The reaction O-H* + Ru(PhEt)(Et-chd) → O-Ru(PhEt)(Et-chd·H)* (Ru(PhEt)(Et-chd) = (1-ethyl-1,4-cyclohexadiene)(ethylbenzene)ruthenium) at a full inhibitor layer of bis(dimethylamino)dimethylsilane (bound by SiMe2(NMe2)2 + H* → SiC4H12N* + C2H7N; 0.7 per nm²) on methyl-terminated amorphous SiO2 with residual OH (2.8 Si-CH3 and 1.4 OH per nm²), a model of SiOCH (supercell area 1.45 nm², p_gas = 10 Pa) was studied in transition-state theory on r²SCAN+rVV10 (remark: not checked against measurements; one patch of a glass that a learned potential made; the product can fall back, so it assumes a further step that takes 1 s; the slab may have a lower form; with estimated vibrations), where its lg(r_net / s⁻¹) per site, competing pathways excluded, T = 150 °C equals -17.2, its lg(r_net / s⁻¹) per site, competing pathways excluded, T = 250 °C equals -16.2 and its lg(r_net / s⁻¹) per site, competing pathways excluded, T = 350 °C equals -16.2. Within transition-state theory on rev-vdW-DF2//r²SCAN+rVV10, the reaction RuO4 → RuO3* + O* at a full inhibitor layer of acetic acid (bound by AcOH → C2H3O2* + ½ H2; 7.6 per nm²), less one molecule per cell, on Ru(0001) (clean surface) (supercell area 1.57 nm², p_gas = 10 Pa) (remark: not checked against measurements; its electronic state is in doubt; the product can fall back, so it assumes a further step that takes 1 s; with estimated vibrations) is found to have a lg(r_net / s⁻¹) per site, competing pathways excluded, T = 150 °C of -3.9, a lg(r_net / s⁻¹) per site, competing pathways excluded, T = 250 °C of -3.1 and a lg(r_net / s⁻¹) per site, competing pathways excluded, T = 350 °C of -2.5.